Computed values

Calculations on a neutral missing selenium atom (V_Se) in FeRbSe2 in C2/c, no. 15 (simulation box of 32 atoms) with r2SCAN yield a total spin magnetic moment of the cell of 0.000 μB and a largest atomic spin magnetic moment of 3.450 μB.

Calculations on a two-dimensional structure of NbS2 (niobium disulfide) with PBEsol yield a workfunction of 5.4 eV.

With LDA, we obtain for the B4CO4 (110) surface in I-4, no. 82 (12.1 Å thin film) (remark: doubtful: it includes the strain energy of another functional's geometry) a specific surface energy of 1.6 J/m².

With PBEsol, we obtain for Co substituting for Cu in stannite Cu2CdSnS4 in I-42m (1 in 8) a substitutional energy of 0.9 eV.